monoclinic Fe4Pd3Pt2(100) surface [#12], 8.0-Å-thick slab by HSE06 hybrid DFT → mean density of states in a window of roughly ±0.2 eV centred on EF 0.336 states/eV per atom, near-EF spin polarization -31.61 %, largest atomic spin magnetic moment 3.611 Bohr magnetons